Computed values

Task: estimate the r²SCAN result for Pr2Co2Al [C2/c].
Answer: distance between nearest cobalt atoms 2.30 Å, closest Co–Al contact distance 2.60 Å and closest Pr–Co contact distance 2.94 Å

Task: estimate the r²SCAN result for TiPd2Au2 [P21/m].
Answer: closest Ti–Au contact distance 2.73 Å and closest Pd–Au contact distance 2.76 Å

Q: What does r²SCAN give for La2RuRh3As4 [P-4m2]?
A: The closest Rh–As contact distance is 2.45 Å, the closest Ru–As contact distance is 2.53 Å and the closest La–As contact distance is 3.23 Å.

Q: What does r2SCAN+rVV10 give for CeY2In3Te6 [C2/m]?
A: The closest Y–Te contact distance is 3.09 Å, the closest Ce–Te contact distance is 3.18 Å and the closest In–Te contact distance is 3.34 Å.

Task: estimate the r²SCAN result for Li2CePN [I4/mcm].
Answer: closest Li–N contact distance 2.21 Å, closest Ce–N contact distance 2.22 Å and closest Li–P contact distance 2.62 Å

Q: What does r²SCAN give for Ni4Cu [I4/m]?
A: The distance between nearest nickel atoms is 2.45 Å and the closest Ni–Cu contact distance is 2.47 Å.

Q: What does r2SCAN+U give for KLuCoO3 [Cmcm]?
A: The closest Co–O contact distance is 1.91 Å, the closest Lu–O contact distance is 2.24 Å and the closest K–O contact distance is 2.83 Å.

Q: What does r²SCAN give for HfPtZn11 [C2/m]?
A: The distance between nearest zinc atoms is 2.51 Å, the closest Pt–Zn contact distance is 2.53 Å and the closest Hf–Zn contact distance is 3.04 Å.

Task: estimate the r²SCAN result for La6CoRh2Pt [R3].
Answer: closest La–Co contact distance 2.78 Å, closest La–Rh contact distance 2.86 Å and closest La–Pt contact distance 2.96 Å

Q: What does r²SCAN give for Hf6N [P-31m]?
A: The closest Hf–N contact distance is 2.24 Å.

Task: estimate the r2SCAN+U+rVV10 result for CsTlVCl6 [C2].
Answer: closest V–Cl contact distance 2.30 Å, closest Tl–Cl contact distance 3.04 Å and closest Cs–Cl contact distance 3.34 Å

Task: estimate the r2SCAN+rVV10 result for Rb5PSe4Cl2 [Amm2].
Answer: closest P–Se contact distance 2.20 Å and closest Rb–Cl contact distance 3.26 Å

Q: What does r²SCAN give for Fr2RbAmF6 [R-3m]?
A: The closest Am–F contact distance is 2.27 Å, the closest Rb–F contact distance is 2.69 Å and the closest Fr–F contact distance is 3.23 Å.

Q: What does r2SCAN+rVV10 give for CmTc2O8 [P-3m1]?
A: The closest Tc–O contact distance is 1.70 Å and the dNN(Cm–O) is 2.32 Å.

Q: What does r²SCAN give for CaPt6CuB2 [P6/mmm]?
A: The closest Pt–B contact distance is 2.15 Å and the closest Ca–Cu contact distance is 2.79 Å.

Q: What does r²SCAN give for Ni14IrZn [Amm2]?
A: The distance between nearest nickel atoms is 2.45 Å, the closest Ni–Ir contact distance is 2.49 Å and the closest Ni–Zn contact distance is 2.49 Å.